- ferroelectric orthorhombic HfO₂, strontium substituting for hafnium next to tantalum substituting for hafnium, charge 0, spin 1/2, about C1 symmetry, nucleus: Hf with 7 O at 2.01 to 2.31 Å, 2.08 Å from the atom with the most spin: PBEsol on HSE06 geometries (remark: this charge is never the stable one; the electron may be partly the host's own; the isotropic part lacks core polarization) A_iso(¹⁷⁷Hf) -17.4 MHz, dipolar ¹⁷⁷Hf hyperfine coupling constant T (A∥ = a_iso + 2T) -0.75 MHz